Calculated properties

Calculations on Mg2SnPbS2Se2 [Cm] with r²SCAN yield a distance from lead to the closest atom in its first coordination shell of 2.932 Å and a maximum first-shell bond length around lead of 3.258 Å.
Calculations on Pb5SnS2Te4 [Pm] with r²SCAN yield a distance from lead to the closest atom in its first coordination shell of 2.879 Å and a maximum first-shell bond length around lead of 3.454 Å.